Task: estimate the PBEsol0 result for rhombohedral Al1 Cd1 Sb1 Se1 [R3m].
Answer: computed lowest direct band-gap energy E$_{dir}$ 1.728 eV

Q: What does HSE06 give for ZrTiPt2Si2 [P-4m2] (-3% biaxial strain in the (001) plane)?
A: The computed lowest direct band-gap energy E$_{dir}$ is 1.625 eV.

Task: estimate the PBEsol result for Cu2ZnSiS2Se2 [Fmm2] (-1% biaxial strain in the (001) plane).
Answer: computed lowest direct band-gap energy E$_{dir}$ 0.835 eV

Q: What does PBEsol give for rhombohedral cesium hexabromoniobate(V) [R$\bar{3}$m]?
A: The computed lowest direct band-gap energy E$_{dir}$ is 1.323 eV.

Task: estimate the BLYP result for NaBiSe2 [R-3m].
Answer: computed lowest direct band-gap energy E$_{dir}$ 1.244 eV

Task: estimate the PBEsol0 result for hexagonal Mg5 O6 Zn1 [P$\bar{6}$m2] (at p = 2 GPa).
Answer: computed lowest direct band-gap energy E$_{dir}$ 5.300 eV

Q: What does HSE06 give for monoclinic Ba3 P4 Zn2 [C2/m]?
A: The computed lowest direct band-gap energy E$_{dir}$ is 0.356 eV.

Q: What does PBEsol give for tetragonal Ag1 B2 Li1 Te4 [I$\bar{4}$]?
A: The computed lowest direct band-gap energy E$_{dir}$ is 1.357 eV.

Q: What does M06-SX give for Na2HfAs2 [P-3m1] (on the lattice of Na2ThAs2)?
A: The computed lowest direct band-gap energy E$_{dir}$ is 1.372 eV.

Task: estimate the r2SCAN0 result for Mg2Cd3SSe4 [R3m] (+1.5% biaxial strain in the (0001) plane, other dimensions held).
Answer: computed lowest direct band-gap energy E$_{dir}$ 2.925 eV

Task: estimate the HSE06 result for orthorhombic Al1 As4 In4 P1 [Imm2] (at p = 1.5 GPa).
Answer: computed lowest direct band-gap energy E$_{dir}$ 1.082 eV

Q: What does HSE06 give for monoclinic Ag1 Hg2 S1 Sc1 Se3 [Cm]?
A: The computed lowest direct band-gap energy E$_{dir}$ is 1.647 eV and the orientationally averaged effective hole mass (harmonic average) is 0.659 m₀.

Q: What does RS-DDH give for orthorhombic F2 H1 Li3 [Immm]?
A: The computed lowest direct band-gap energy E$_{dir}$ is 9.460 eV.

Q: What does evGW0@r2SCAN give for tetragonal scheelite bismuth vanadate (uniaxial strain ∥ [001]: +1%)?
A: The computed lowest direct band-gap energy E$_{dir}$ is 3.861 eV.

Task: estimate the HISS result for orthorhombic Cd2 Mg2 O5 Zn1 [Imm2].
Answer: computed lowest direct band-gap energy E$_{dir}$ 3.076 eV

Q: What does HSE06 give for A-type yttrium oxide?
A: The computed lowest direct band-gap energy E$_{dir}$ is 6.080 eV.
As measured, Y2O3 (Ia-3) has a band gap of 5.6 eV (approximate).